Calculated properties

optB88-vdW gives SrCa2Pt9 (space group C2/m) an average DOS within approximately ±0.4 eV of the Fermi level of 0.580 states/eV per atom.
PBEsol gives Cd substituting for Mg (site 2 of 5) in Mg15Mn (space group P-6m2) (1 in 30) an average DOS within approximately ±0.4 eV of the Fermi level of 0.472 states/eV per atom, an electron spin polarization in an energy window around E_F of -19.03 %, a net spin magnetisation per cell of 7.302 μB and a largest local spin magnetic moment μ_spin of 3.861 μB.
r2SCAN gives monoclinic Mn2Ti3ZrSc2P4 (space group Cm, monoclinic) (remark: doubtful) an average DOS within approximately ±0.4 eV of the Fermi level of 0.588 states/eV per atom, an electron spin polarization in an energy window around E_F of 9.17 %, a largest local spin magnetic moment μ_spin of 3.918 μB and a mixing energy relative to Sc2Zr3Ti3P4 and Sc2Ti3Mn3P4 in the Pmm2 structure of 11.68 meV atom⁻¹.
PBEsol predicts that orthorhombic AuCu2La (space group Cmcm, orthorhombic) has an average DOS within approximately ±0.4 eV of the Fermi level of 0.533 states/eV per atom, an arithmetic mean of the Voigt and Reuss shear moduli of 24.73 GPa, a Young's modulus (Voigt–Reuss–Hill average) of 67.67 GPa, a maximum zone-centre vibrational frequency of the computational cell of 191.0 cm-1, a mixing energy relative to LaAu3 and LaCu3 in the P63/mmc structure of -27.52 meV atom⁻¹ and a Poisson's ratio (Hill) of 0.368.